DFT results

Task: estimate the HSE06-D3(BJ)//r²SCAN+rVV10 result for the reaction Si-H* + SiMe3(NHSiMe3) → Si-NHSiMe3* + SiHMe3 (ligand's swap with surface hydrogen) on dimerized silicon (100)-(2×1) with one Si–H bond per dimer atom (1.18 nm² cell) (remark: not checked against measurements).
Answer: ΔE_ads of the pre-reaction complex (negative when bound) -0.65 eV, reaction energy from separated reactants to separated products -0.15 eV, ΔE_rxn from separated reactants to products still adsorbed on the surface -0.64 eV and desorption energy of the gas-phase product 0.50 eV

Q: What does DD-r²SCAN give for Zr_Ga in As1 Ga1 (net spin 0 μB at charge +1 and 1 μB at charge 0)?
A: The (+/0) CTL above the VBM is 1.04 eV and the (+/0) CTL below the CBM is 0.31 eV.

Task: estimate the PBEsol on r²SCAN geometries result for interstitial Co in low-density vitreous SiO2 (charge +1, Fermi level at mid-gap, mean over cells' lowest sites) (remark: not checked against measurements; the glass is a bond-switching model).
Answer: incorporation energy with respect to bulk Co 3.60 eV and solution energy relative to a free Co atom -2.22 eV

Q: What does PBEsol ΔSCF on r²SCAN+rVV10 geometries give for a Cl atom (bonded to 3 Ta of the surface; one of 3 alike) of reacted MoCl5 (split into Cl2Mo (on Ta) and 3 × Cl (on Ta)) on bare θ-TaN(0001), ending in Ta (coverage 1.12 per nm²) (remark: not checked against measurements; the surface is metastable, as it has a lower form; other products may be lower)?
A: The ΔBE(Cl 2p3/2) vs. Cl bonded to H in HCl(g) (adsorbate-free surface work function Φ added) is -1.99 eV.

Q: What does LAK on r²SCAN geometries give for interstitial H (charge 0; as unbonded H; nearest metals Zn at 2.4 Å, Ga at 2.6 Å, Ga at 2.7 Å, Ga at 2.7 Å and Ga at 2.8 Å) in amorphous Ga-Zn mixed oxide with a molar Ga-to-Zn ratio of 5:1 (remark: not checked against measurements; a learned potential made the glass; this form is never the stable one in HSE06)?
A: The rms width of the whole ESR spectrum from In, Ga and H hyperfine coupling is 22.7 mT, the standard deviation of the full EPR spectrum due to In, Ga and H hyperfine splittings excluding the largest-contributing nucleus is 3.0 mT and the spin participation ratio (as a fraction of a cell of about 170 atoms) is 0.018.

Task: estimate the r²SCAN-D4//ωB97X-D3(BJ) result for the product complex of the gas-phase ligand exchange HfI4 + GeH4 → HfHI3 + GeH3I (singlet) (remark: not checked against measurements).
Answer: H − H(separated reactants) at 298 K 97.9 kJ/mol

Task: estimate the r²SCAN on HSE06 geometries result for the (Mn_Ga–V_Ga) defect complex in Ga1 N1 (charge -3, spin 2, about Cs symmetry, nucleus: Mn with 4 N at 1.83 to 2.07 Å, part of the defect and with the most spin) (remark: not checked against measurements; may be spin-contaminated).
Answer: ⁵⁵Mn quadrupole coupling constant C_Q -33.5 MHz

Q: What does rev-vdW-DF2 give for the reaction HN(CH3)2* → N(CH3)2* + H* on Al-terminated γ-TiAl(110) precovered with 17.5 Al per nm² (1.37 nm² cell) (remark: this method missed its lab check on clean surfaces' barriers)?
A: The activation energy from the adsorbed reactant is 0.84 eV, the E_a of the reverse step, with the products adsorbed apart as the reference is 1.22 eV, the apparent activation energy relative to the gas-phase reactant is -0.27 eV and the coverage-induced shift of the transition-state energy from its clean-surface value, both relative to the gas phase is -0.18 eV.